Computed values

[rev-vdW-DF2] MgSn3O4 (space group I4mm): atomic volume = 17.6 Å³/atom
[r2SCAN] rhombohedral Nb2WB6 (space group No. 166): atomic volume = 9.1 Å³/atom
[PBEsol] orthorhombic HfV2Ta6C6 (space group No. 71): atomic volume = 12.4 Å³/atom
[HSE06] orthorhombic ordered Cd0.5Zn0.5S (space group No. 26): atomic volume = 22.6 Å³/atom
[PBEsol] tetragonal YIrPtSi2 (space group No. 129): atomic volume = 16.5 Å³/atom
[MACE-MPA-0 (machine-learned potential)] monoclinic MgIrO4 (space group No. 14): atomic volume = 11.2 Å³/atom
[PBEsol] Hf2NbVN4 (space group Cm): atomic volume = 10.6 Å³/atom
[r2SCAN+rVV10] monoclinic Fe2Pd2Ni5 (space group No. 12): atomic volume = 11.8 Å³/atom